formula; symmetry; method; remark; maximum zone-center phonon frequency (no LO-TO splitting) [cm^-1]
Sc₂Se₂Te; Immm; DFT-LDA; without LO-TO splitting; 261